Computed values

Ti4MgC3N2 (C2/m, no. 12) / r2SCAN / total magnetic moment per atom 0.00 Bohr magnetons per atom
TiULu2O8 (I-4, no. 82) / HSE06 / total magnetic moment per atom 0.00 Bohr magnetons per atom
ThCr2Si2-type Ni2BaAs2(001) slab, spin polarisation off / r2SCAN / work function φ 1.18 eV
Ru4Ge3 (I-43d, no. 220) / r2SCAN / mass density 10.16 g cm⁻³ / energy above the convex hull of competing phases 328 meV/atom / atomization energy per atom 5.17 eV atom⁻¹ / DOS(E_F) 1.15 per eV per atom
copper(II) chromate (Pnma, no. 62) / r2SCAN+U+rVV10 / calculated smallest direct band-gap energy E_g,dir 1.77 eV
TcGe2 (C2/m, no. 12) / r2SCAN / mass density 8.43 g cm⁻³ / energy above the convex hull of competing phases 68 meV/atom / atomization energy per atom 4.80 eV atom⁻¹ / DOS(E_F) 0.37 per eV per atom
Pd2Zr2Hf (P4/nmm, no. 129) / r2SCAN / bulk modulus 135 GPa
MgZnAl2GeTe3 (Pc) / HSE06 / calculated smallest direct band-gap energy E_g,dir 1.53 eV / mass density 4.25 g cm⁻³ / energy above the convex hull of competing phases 74 meV/atom
In5OsB6O18 (P-1, no. 2) / r2SCAN (remark: the magnetic order is undecided) / maximum local magnetic moment 0.58 μB / saturation magnetization 0.04 T / lowest energy among non-FM spin configurations, referenced to FM 0.0 meV per magnetic atom
NbZrSe (P4/nmm, no. 129) / r2SCAN / atomic volume 20.8 Å^3/atom
U3ThMnN8 (I4mm, no. 107) / r2SCAN / atomic volume 12.6 Å^3/atom
Pd5Te (C2/m) / r2SCAN / total magnetic moment per atom 0.00 Bohr magnetons per atom
CaGaB3O7 (Cmme) / HSE06 / formation enthalpy -2.59 eV atom⁻¹
ThLuSi2(221) slab (C2/c, no. 15) / r2SCAN / surface energy per unit area 1.11 J m⁻²
OsCoRe2 (Cmcm, no. 63) / r2SCAN / shear modulus μ 218 GPa / Young's modulus of elasticity 550 GPa
Ni2Fe3Mn3Zr4 (Amm2, no. 38) / r2SCAN / maximum local magnetic moment 3.29 μB / saturation magnetization 0.82 T / unsigned degree of spin polarisation at E_F 19 % / lowest energy among non-FM spin configurations, referenced to FM 41 meV per magnetic atom
Hf3SnO18As4 (C2/m, no. 12) / r2SCAN / atomic volume 13.8 Å^3/atom
SnGa2Ta5 (Fmmm, no. 69) / r2SCAN / bulk modulus 190 GPa
PdTi39N40 (I4/m) / r2SCAN / bulk modulus 293 GPa
RhIn2Ga (P42/mnm), interstitial H / r2SCAN+rVV10 / binding energy E_b of one inserted H atom -0.38 eV / relaxation volume Ω_rel of an interstitial hydrogen atom 2.8 Å³ / change in total cell magnetisation on addition of one hydrogen atom 0.00 μB
La2TeO6 (P1) / r2SCAN / electron polaron level below the CBM 2.77 eV / self-trapping energy E_ST for electrons 1.35 eV / self-trapping energy of a metal- or metalloid-centered electron polaron 1.35 eV
Bi2Sn12CdIr11Ni2 (P-3m1, no. 164) / r2SCAN / average surface energy γ_avg of the Wulff particle 0.59 J m⁻² / proportion of the equilibrium particle surface occupied by the dominant facet type 65 % / particle flatness (Wulff model) 3.43 / elongation of the equilibrium crystal shape 1 / Wadell sphericity of the Wulff polyhedron 0.69 / E_form (5 nm NP) -0.054 eV atom⁻¹
NaSr6O6F (P1) / PBEsol / formation enthalpy -2.75 eV atom⁻¹
ZrMgN2 (R-3m, no. 166) / HSE06 / calculated VBM–CBM gap 2.04 eV
Pd2NiTe4 (C2/m, no. 12) / r2SCAN / total magnetic moment per atom 0.00 Bohr magnetons per atom
Li3Sn7Te10 (P4/mmm), (110) surface / r2SCAN / work function φ 4.90 eV
La5Al3Ti3O18 (P-1) / HSE06 / formation enthalpy -3.42 eV atom⁻¹
Co2NaAs2 (I4/mmm, no. 139) / r2SCAN, with faces that a learned potential relaxed and DFT didn't / E_f (5 nm NP, from slabs relaxed by MLIP, not DFT) -0.178 eV atom⁻¹
Sn6Sb4OTe (Cm, no. 8) / r2SCAN / mass density 6.46 g cm⁻³ / energy above the convex hull of competing phases 148 meV/atom / atomization energy per atom 3.05 eV atom⁻¹ / DOS(E_F) 0.39 per eV per atom
Hf12N13 (I4/m), (001) surface / r2SCAN / surface energy per unit area 1.66 J m⁻²
Ti8Ge16O47Se (P1, no. 1) / the Bethe-Salpeter equation (on r2SCAN's bands) / BSE binding energy of the lowest singlet exciton 0.862 eV / singlet–triplet exchange splitting of the lowest exciton 70.2 meV
Al13Zn7Zr6 (Cmmm, no. 65) / r2SCAN / atomic volume 16.7 Å^3/atom